Simulation summary

Calculations on the reaction Ru(CH3)Cp(CO)2(g) + 23/4 NH3(g) → Ru(s) + 23/4 HCN(g) + 2 CO(g) + 37/4 H2(g) + 1/4 CH4(g) with ωB97M-V with measured sublimation enthalpies (remark: this method missed its lab check) yield a reaction enthalpy ΔH at T = 298 K of 10.52 eV. Calculations on Zr on Mo's site beside O on S's site in free-standing monolayer 2H-MoS2 with rev-vdW-DF2 (remark: not checked against measurements) yield a formation energy when neutral (from hcp Zr, O2 gas, bcc Mo and α-S) of -2.15 eV. Calculations on the gas-phase dissociative electron attachment e⁻ + S(NHMe)(NEtMe) → S(NEtMe)⁻ + NHMe with B2GP-PLYP-D3(BJ)//ωB97X-D3(BJ) (remark: not checked against measurements) yield an E_th (thermochemical, 0 K) of 1.02 eV. With HSE06, we obtain for a Se–Cl defect pair (Se_Si–Cl_i) in diamond cubic silicon [Fd-3m] (most stable geometry for each charge state) (remark: it may have changed its form; a charge isn't stable at this strain) a (+1/0) transition level above the valence band maximum under -2% biaxial (001) in-plane strain, for the lowest-energy orientation of 0.900 eV. With r²SCAN+rVV10, we obtain for a Si atom (bonded to 2 H and 2 I, and to 2 O of the surface) of intact adsorbed SiH2I2 on hydroxylated (-111) face of monoclinic-phase ZrO2 bearing 4.5 bridging OH groups per square nanometer (surface concentration Γ = 0.75 nm⁻²) (remark: at best metastable, as a reacted form is lower; a bond of the surface opens) a distance from Si to its nearest bonded H neighbour of 1.51 Å, a longest Si–H bond length of 1.56 Å, a distance from Si to its nearest bonded I neighbour of 2.60 Å, a longest Si–I bond length of 2.80 Å, a minimum Si–O bond distance to the substrate of 1.78 Å and a longest Si–O bond length to the surface of 1.79 Å. Calculations on V_As defect in the interface region of Al2O3 on In0.5Ga0.5As(110) (3.1 Å into the In0.5Ga0.5As from interface 1, the upper (110) face of In0.5Ga0.5As against Al2O3, at a site bonded to 2 Ga + 2 In, Fermi level at the VBM of In0.5Ga0.5As, against grey As) with HISS (remark: one site in one model; not checked against measurements) yield a defect formation energy E_f for q = +3 of 1.78 eV and a defect formation energy E_f for q = +2 of 1.89 eV. With HSE06, we obtain for a Bi dopant on an Al site in GaAlSb2 [P-4m2, no. 115] (alloy with ordered site occupancies) (remark: a charge may not be stable) a highest stable charge state of 2 e. With ωB97M-V/SMD//B3LYP-D4, we obtain for Y–O bond cleavage in YF2(H2O)-OY(OH)2(H2O) (a cluster model of Y2O3) by F⁻ in aqueous solution (3 additional explicit H₂O, etchant at 1 mol L⁻¹, path starting with binding of the new group at the metal center) (remark: this method missed its lab check; in ωB97M-V/SMD it lies below a neighboring minimum, so is no barrier from that side; includes the metal's uptake of water; the metal may hold too few waters; forms with a further bridge, which can be much lower, were left out) a relative Gibbs energy of TS3 (Y-O scission, 25 °C, separated reactants = 0) of -50.2 kJ mol⁻¹. Calculations on the gas-phase reaction CrO2Cl2 + H2O2 → CrO2(OOH)Cl + HCl with CCSD(T)//ωB97X-D3(BJ) (remark: the same calculation in ωB97M-V missed its lab check on activation energies; its basis overbinds saddles with such heavy atoms, so the barrier is probably too low) yield an activation enthalpy ΔH‡ at 298 K for the singlet pathway from isolated reactants of 61.4 kJ mol⁻¹. Calculations on the aqueous cleavage of the Si-C bond of SiH-CH2 at a corner of the cage Si4(CH2)6, whose other corners bear H (a cluster model of SiC) by HF2⁻ (3 further explicit waters, etchant at 1 mol/L, direct path with no adduct) with ωB97M-V/C-PCM//B3LYP-D4 (remark: this method missed its lab check; the change with temperature is unreliable) yield a log10 of the reaction rate per bond in 1/s from the Eyring equation at 80 °C with 1 M etchant of -13.6. Calculations on a B atom (bonded to 3 H, and to N and 2 Ti of the surface) of intact adsorbed BH3 on clean TiN(100) slab (surface concentration Γ = 0.86 nm⁻²) with PBEsol ΔSCF on r²SCAN+rVV10 geometries (remark: its lab check passed, but had no case like this) yield a B 1s BE (vs. E_F, one-point calibration to experiment) of 190.12 eV. With transition-state theory with Eckart tunneling on ωB97M-V//ωB97X-D3(BJ), we obtain for the gas-phase protolysis W((CH3)3CN)2(N(CH3)2)2 + CH3OH → W((CH3)3CN)2(N(CH3)2)(CH3O) + HN(CH3)2 (remark: this method missed its lab check on rates) a common logarithm of the high-pressure limiting rate coefficient in cm³ molecule⁻¹ s⁻¹ at 100 °C of -16.6, a common logarithm of the high-pressure limiting rate coefficient in cm³ molecule⁻¹ s⁻¹ at 200 °C of -16.4, a common logarithm of the high-pressure limiting rate coefficient in cm³ molecule⁻¹ s⁻¹ at 300 °C of -16.2 and a common logarithm of the high-pressure limiting rate coefficient in cm³ molecule⁻¹ s⁻¹ at 400 °C of -16.0.